First-principles data

| crystal | space group | method | result | lab value |
|---|---|---|---|---|
| ZrGeH | Cmcm | DFT-r2SCAN | mass density 6.76 g/cc; atomization energy per atom 4.44 eV/atom; Fermi-level density of states 0.393 per eV per atom | - |
| Ca2(CO3)F2 | #60 | DFT-r2SCAN | mass density 3.17 g/cc; energy above the lowest-energy combination of other phases 10 meV per atom; atomization energy per atom 5.86 eV/atom | density 3.1 g/cm³ (brenkite, specific gravity) |
| Y2OsBr2 | R-3m | rev-vdW-DF2 | mass density 6.44 g/cc; energy above the lowest-energy combination of other phases 252 meV per atom; Fermi-level density of states 0.37 per eV per atom | - |
| Li3PS4 | #217 | r²SCAN+rVV10 | mass density 2.13 g/cc; energy above the lowest-energy combination of other phases 54 meV per atom; atomization energy per atom 3.60 eV/atom | - |